DFT results

* Sn3GeO8 (No. 65), [010] axis strained uniaxially by +2%: rigid-ion Morse (force field) volume 11.4 Å³ per atom
* Li2BrCl (No. 166): DFT (PBEsol) volume 18.0 Å³ per atom